Calculated properties

Formula & Symmetry & Case & Theory & Remark & Activation energy for net-transport (not tracer) diffusion of Au along the b axis at 300 °C [eV] & lg D of Au parallel to b at 100 °C, mass-transport diffusivity rather than tracer diffusivity, D in cm² s⁻¹ & lg D of Au parallel to b at 300 °C, mass-transport diffusivity rather than tracer diffusivity, D in cm² s⁻¹ & lg D of Au parallel to b at 400 °C, mass-transport diffusivity rather than tracer diffusivity, D in cm² s⁻¹ \\
\hline
AlAu & P2$_{1}$/m, no. 11 & Al excess of 0.2 at.%, monoclinic cell setting with β = 92° & PBEsol + transition-state theory with r2SCAN vibrations & the same calculation in r2SCAN missed its lab check on diffusion in compounds; a lower path may exist & 1.21 & -20.0 & -14.6 & -13.0 \\